Computed values

HSE06 run on 4H-SiC (P63mc), Nb on Si's site, 4H polytype, charge -1, spin 1, on the quasi-cubic site of Si, about C3v symmetry, nucleus: Si with 4 C at 1.85 to 1.91 Å, 3.3 Å from the atom with the most spin, mean of 3 alike (remark: the isotropic part lacks core polarization) finished: principal ²⁹Si hyperfine value (smallest in size) = -21.9 MHz, principal ²⁹Si hyperfine value (middle in size) = -22.1 MHz, principal ²⁹Si hyperfine value (largest in size) = -24.3 MHz
HSE06 run on Si, Au_Si-Sn_Si complex, charge 0, spin 1/2, about Cs symmetry, nucleus: Si with 3 Si at 2.32 to 2.37 Å and 1 Au at 2.40 Å, with the most spin, mean of 2 alike (remark: the isotropic part lacks core polarization) finished: principal ²⁹Si hyperfine value (smallest in size) = -66.7 MHz, principal ²⁹Si hyperfine value (middle in size) = -67.8 MHz, principal ²⁹Si hyperfine value (largest in size) = -140 MHz
HSE06 run on beta-Si3N4, Os_Si, charge +1, spin 1/2, about Cs symmetry, nucleus: Si with 4 N at 1.71 to 1.73 Å, 3.02 Å from the atom with the most spin, mean of 2 alike (remark: the isotropic part lacks core polarization) finished: principal ²⁹Si hyperfine value (smallest in size) = 3.24 MHz, principal ²⁹Si hyperfine value (middle in size) = 4.72 MHz, principal ²⁹Si hyperfine value (largest in size) = 5.34 MHz
HSE06 run on zinc-blende Si0.5Ge0.5 (#216), Pd_Si, an ordered alloy, charge -1, spin 1/2, about C1 symmetry, nucleus: Si with 4 Ge at 2.39 to 2.41 Å, 3.91 Å from the atom with the most spin (remark: not the lowest state that a search found; the ground state is unsure; sensitive to the k-mesh; rough, as it's sensitive to the k-mesh; the isotropic part lacks core polarization) finished: principal ²⁹Si hyperfine value (smallest in size) = -22.5 MHz, principal ²⁹Si hyperfine value (middle in size) = -23.2 MHz, principal ²⁹Si hyperfine value (largest in size) = -32.6 MHz
HSE06 run on alpha-quartz SiO2, C_O-Na_i complex, charge 0, spin 1/2, about C1 symmetry, nucleus: Si with 3 O at 1.61 to 1.64 Å and 1 C at 1.82 Å, 1.82 Å from the atom with the most spin (remark: the isotropic part lacks core polarization) finished: principal ²⁹Si hyperfine value (smallest in size) = 40.4 MHz, principal ²⁹Si hyperfine value (middle in size) = 44.3 MHz, principal ²⁹Si hyperfine value (largest in size) = 45.6 MHz